{"formula": "non-crystalline Ga-Zn oxide of metal composition Ga:Zn = 5:1", "case": "O atom (neighbours Ga at 1.80 Å (which has 3 O), Ga at 1.85 Å (5 O), Zn at 2.07 Å (5 O); 3.24 Å from the defect) at an O vacancy holding one H (charge 0; as H on metal; the missing O was bonded to 3 Ga; nearest metals Ga at 1.5 Å, Ga at 1.8 Å, Ga at 2.1 Å, Ga at 3.2 Å and Ga at 3.7 Å)", "xc": "LAK on r2SCAN geometries", "remark": "a learned potential made the glass; this form is never the stable one in HSE06", "net s spin on the atom (in its PAW sphere) [electrons]": 0.004, "net p spin on the atom (in its PAW sphere) [electrons]": 0.059}